crystal; symmetry; case; theory; G [GPa]; E-modulus [GPa]
rhombohedral ScIr3Si7; R-3c; -; DFT-r2SCAN; 128; 315
monoclinic Ta3WNi4B4; Pm; -; DFT-r2SCAN; 186; 462
orthorhombic LaMg2NbN4; Pmn2_1; -; DFT-r2SCAN; 43; 114
monoclinic As2Te2Se; C2/m; -; r2SCAN+D4; 15; 37
orthorhombic BaMg2Si2O7; Pnma; -; DFT-r2SCAN; 31; 79
orthorhombic MoO3; Amm2; -; r2SCAN+rVV10; 51; 133
LaBiAl2Mo2O12; Pc; -; r2SCAN+U; 86; 209
hexagonal LiAgGe; P6_3/mmc; -; DFT-PBEsol; 21; 57
cubic Cs3RbSiTe4; P-43n; spin polarisation off; r2SCAN+rVV10; 4.8; 13
ZrNbS4; P-3m1; -; r2SCAN+rVV10; 29; 71
orthorhombic Sr3Ti3O8; Pmma; -; DFT-r2SCAN; 100; 249
MgNbB4; P6/mmm; -; DFT-r2SCAN; 154; 369
tetragonal ordered Ga0.25Al0.75As; I-42m; -; DFT-r2SCAN; 45; 114
MnTiO4; I41md; -; r2SCAN+U; 120; 308
orthorhombic Zn3Ru8Te19; Pmn2_1; -; DFT-r2SCAN; 60; 148
tetragonal HfZrRh2Sb2; P-4m2; -; DFT-r2SCAN; 70; 182
tetragonal Ba2Pd; I4_1/amd; -; DFT-r2SCAN; 9; 23
tetragonal TaNb2B3O12; I4_1/amd; -; DFT-r2SCAN; 162; 410
rhombohedral TlO; R-3m; -; DFT-r2SCAN; 28; 77
orthorhombic SiC2; Pbam; -; r2SCAN+rVV10; 147; 365
triclinic Tl5VO5; P1; -; r2SCAN+rVV10; 11; 30
cubic TiFeCoAl; F-43m; -; DFT-r2SCAN; 149; 361
trigonal In2Ti9N8; P-3m1; -; DFT-r2SCAN; 127; 317
LiGeS2; R-3m; -; DFT-r2SCAN; 39; 96